First-principles data

At the r²SCAN level, LaSb5O12 [R-3m] (T/K = 300) shows a lattice thermal conductivity (a) of 6.1 W/(m K), a lattice thermal conductivity (b) of 6.1 W/(m K) and a lattice thermal conductivity (c) of 3.6 W/(m K).